Q: What does GGA-PBEsol give for CdPbTa2O7 in Imma (remark: doubtful)?
A: The directional harmonic mean hole mass ⟨1/mh*⟩⁻¹ is 1.561 m_e.

Q: What does GGA-PBEsol give for scandium(III) telluride in R-3, #148 (remark: doubtful: the gap is so narrow that the bands may be inverted)?
A: The directional harmonic mean hole mass ⟨1/mh*⟩⁻¹ is 0.176 m_e.

Q: What does HSE give for a (010)-oriented surface of titanium vanadium oxide TiVO4 in Imm2, #44 (9.4-Å-thick slab)?
A: The ionization potential is 5.7 eV.

Q: What does TPSS give for intermetallic Mg7Sn in I4/mmm, #139?
A: The DOS near EF (about ±0.4 eV) is 0.393 states/eV per atom.

Q: What does HSE give for intermetallic RuRhAl2 in P4/mmm, #123?
A: The DOS near EF (about ±0.4 eV) is 0.268 states/eV per atom.

Task: estimate the HSE result for the neutral Al_P defect (site 2 of 2) in GaAl5N4P2 in Cm, #8 (supercell of 24 atoms).
Answer: calculated occupied-unoccupied gap 0.000 eV

Q: What does r²SCAN give for the Mo_Nb defect (site 1 of 4) in Ta2Nb4As3P3 in Cm, #8 (on 1 of 12 sublattice sites)?
A: The substitutional energy is 0.9 eV.

Q: What does HISS give for a thin film exposing the (0001) face of intermetallic Zr3In (roughly 10 Å in thickness, outermost In sites occupied by Al)?
A: The DOS near EF (about ±0.2 eV) is 0.992 states/eV per atom.